Simulation summary

Ag4Bi3SbO4S4 (I4mm)
functional: TM
remark: doubtful: it includes the strain energy of another functional's geometry
formation energy: -0.7 eV/atom